Computed values

Within PBEsol on r2SCAN geometries, the recoil ejection of N from the surface of pristine TiN(100) (kick 25° from the outward normal at a random open azimuth to the N atom, which has 5 N-Ti bonds to the surface and is outermost, 0.71 nm² cell at 0 K) (remark: not checked against measurements) is found to have an energy to remove a neutral N atom to infinity without relaxation of 8.94 eV.
orthorhombic La₃Pd₄Si₄ (space group Immm, no. 71) (r2SCAN-relaxed structure, a < b < c) was studied in r2SCAN + Boltzmann transport with a constant mean free path (remark: this method missed its lab check; so anisotropic that a polycrystal's value can lie far from the mean), where its apparent charge-carrier density from the modulus of the mean Hall constant at 295 K equals 4.78 ×10²² cm⁻³ and its Hall mobility per nm of mean free path at 295 K equals 0.775 cm²/(V s).
Within transition-state theory on r2SCAN+rVV10, dicarbonyl(methylcyclopentadienyl)(nitrosyl)molybdenum adsorbed on pristine Co(0001) (0.84 nm² supercell) is found to have an Arrhenius activation energy for molecular desorption (250 °C) of 3.24 eV, a log10 of the prefactor of molecular desorption in s⁻¹ at 250 °C of 20.5, a lg(k_des/s⁻¹), molecular desorption, T = 150 °C of -18.1, a lg(k_des/s⁻¹), molecular desorption, T = 250 °C of -10.7, a lg(k_des/s⁻¹), molecular desorption, T = 350 °C of -5.7 and a lg(k_des/s⁻¹), molecular desorption, T = 450 °C of -2.2.
Within PBE0-D3(BJ)//ωB97X-D3(BJ), the gas-phase dissociative ionization e⁻ + OiPr → Me2CO + H⁺ + 2 e⁻ (parent molecule: isopropoxyl radical) (remark: not checked against measurements) is found to have a 0 K thermochemical threshold energy of 14.17 eV.
a polar o-phase (Pca21) HfO₂ (010) film with 5 layers of metal ions and vacuum on both sides (bulk P ∥ c, clean slab) was studied in HSE06 on r2SCAN+rVV10 geometries (remark: not checked against measurements; it may have no barrier to the lower form; only metastable; the k-mesh can miss a band edge), where its electron affinity from the bulk band edge for the surface with the higher vacuum level equals 2.41 eV and its electron affinity measured from the bulk EC to the lower of the two surface vacuum levels equals 2.34 eV.
Within GGA-PBEsol, polar orthorhombic (Pca21) HfO2 with Sc on 6.25% of the cation sites and F on 3.12% of the anion sites (stress-free, one quasi-random Hf30Sc2O62F2 cell, uniform polarization reversal through the tetragonal structure) (remark: not checked against measurements) is found to have a polarization switching barrier of 81.8 meV per formula unit, an E_reversed − E_initial (dopants fixed in place) of 6.4 meV per formula unit and a switched charge density along c divided by two (Ps) of 51.7 μC cm⁻².
the reaction Mo(NH)(PF3)3* → MoN(PF3)3* + H* on Mo/N-terminated β-Mo2N(001) was studied in harmonic transition-state theory on RPBE//rev-vdW-DF2 (remark: the program warned about an electronic state), where its log10 of the reverse reaction rate per site in s⁻¹ at unit coverages and 300 °C equals 6.8.
Within ωB97M-V//ωB97X-D3(BJ), the gas-phase dissociation PO(OH)⁺ → PO⁺ + OH (remark: not checked against measurements) is found to have a reaction energy for dissociation at 0 K of 2.13 eV.
oxygen vacancy (V_O) in amorphous indium gallium zinc oxide with In:Ga:Zn = 2:1:2 (mean across samples) was studied in r²SCAN (remark: a learned potential made the glass; not checked against measurements), where its percolation threshold energy for long-range hopping above the most stable site, charge state +2 equals 1.38 eV.
layered hexagonal phase of AlN containing beryllium at 12.5% and silicon at 12.5% of the cation sites, constrained to stay flat (zero stress, one Al₃₆Be₆Si₆N₄₈ special quasirandom structure (SQS)) was studied in LDA (remark: the same calculation in HSE06 missed its lab check), where its calculated band gap (counting any defect levels) equals 2.84 eV.
an isolated pair of neutral Ga and Ba atoms (lowest electronic state found, head-on collision, by centre-of-mass energy) was studied in scalar-relativistic r2SCAN (remark: not checked against measurements), where its distance of closest approach at 1 eV equals 2.231 Å, its distance of closest approach at 3 eV equals 2.047 Å, its distance of closest approach at 10 eV equals 1.763 Å, its distance of closest approach at 30 eV equals 1.475 Å, its distance of closest approach at 100 eV equals 1.156 Å and its distance of closest approach at 300 eV equals 0.899 Å.
One Ar atom in amorphous hydrogenated silicon nitride (SiN:H) with 20 atomic percent hydrogen (simulation cell Si₄₄N₆₂H₂₆) (most stable site in a single supercell, center 2.73 Å from the nearest unperturbed host atom, shortest guest–host distance d(Ar–H) = 2.73 Å) was studied in rev-vdW-DF2 on r2SCAN+rVV10 geometries (remark: not checked against measurements; the glass is a bond-switching model), where its dissolution energy (referenced to the free gas, negative if favorable) equals -0.31 eV.
A Hf atom occupying an Al lattice site in w-aluminum nitride (lowest-energy structure taken separately for each charge) was studied in DD-r2SCAN (remark: the spin is unsure; not checked against measurements), where its minimum principal component of the elastic dipole tensor, charge state -1, Fermi level at the valence band maximum (positive for expansion) equals 4.6 eV, its middle of the three eigenvalues of the elastic dipole P, charge state q = -1, Fermi level pinned at the VBM, P > 0 for expansion equals 21.8 eV and its P1 in the -1 charge state for EF = Ev (elastic dipole principal values ordered P1 ≥ P2 ≥ P3, positive for dilatation of the crystal) equals 21.9 eV.
Within r2SCAN+rVV10, a surface W atom (bonded to 10 W, and to Cl of the adsorbate; level with the adsorbate-free surface's top heavy atom; one of 8 alike) beside reacted Si(nPr)Cl3 (split into C3H7Si (on W) and 3 × Cl (on W)) on bare W(110) (coverage 0.88 per nm²) (remark: other products may be lower) is found to have a W-W bond length (min) of 2.68 Å, a largest bond length d(W–W) of 3.17 Å and a surface–adsorbate W–Cl bond length of 2.53 Å.
An O atom occupying a P lattice site in zinc blende aluminium phosphide (defect charge -1, O in a relaxed off-site position, scattering by free carriers excluded, 1e20 defects per cm³) was studied in PBEsol (partly with r2SCAN force constants) + T-matrix and Boltzmann transport (remark: the same calculation in r2SCAN missed its lab check on dopants that give free carriers), where its lattice thermal conductivity at room temperature with defect scattering from the mass difference only equals 76.6 W/m-K.
Within HSE06 on r2SCAN geometries, an O atom (bonded to 2 Ga and 1 Zn at 1.84 to 1.89 Å) in a-InGaZnO (In:Ga:Zn = 3:2:1) (non-defective cell, melt-quench realization 2) (remark: such values missed their lab check; a learned potential made the glass) is found to have a C_Q (e²qQ/h) of ¹⁷O of 5.02 MHz.